transition-state theory on rev-vdW-DF2//r2SCAN+rVV10 (no better than guessing on published processes) run on adsorbate-free W(110) against non-crystalline Si3N4 with 4.3 NH2 and 4.3 NH per square nanometre, initial uptake of (cyclopentadienyl)trimethoxohafnium after the inhibitor acetic acid (100 Pa; a layer with a one-molecule gap in each cell wherever it stays), gas-phase precursor at a pressure of 10 Pa (remark: this method missed its lab check on sticking probabilities; first steps on ideal surfaces, not a film's selectivity; one patch of a glass that a learned potential made; the slab has a lower form; this approach missed its lab check on selectivity; uptake on Si3N4 may be too low; uptake on W(110) may be too low) finished: log10 of the uptake rate on W(110) over that on Si3N4 (150 °C) = -14.8, log10 of the uptake rate on W(110) over that on Si3N4 (250 °C) = -12.1, log10 of the uptake rate on W(110) over that on Si3N4 (350 °C) = -10.3